Simulation summary

Formula & Symmetry & Case & Theory & Result \\
\hline
rhombohedral Ag$_4$CaAs$_2$ & R$\bar{3}$m & in the unit cell of Ag$_4$CaSb$_2$ & HSE & calculated bandgap energy 0.0 eV \\
CuInSnTe3Se & P1 & - & WC & formation energy -0.2 eV atom⁻¹ \\
cubic ZrIrCuIn & F$\bar{4}$3m & - & HSE & elastic stiffness c44 74.39 GPa; Poisson's ratio (Hill) 0.369; polycrystalline longitudinal elastic wave velocity v$_l$ 4.482 km s⁻¹; transverse elastic wave velocity in the polycrystal 2.044 km s⁻¹; Debye temperature Θ$_D$ from the average sound velocity 267.1 K \\
tetragonal Li$_2$HgCl$_4$ & I$\bar{4}$2m & 0.5 GPa & GGA-PBEsol & ε$_s$ 6 \\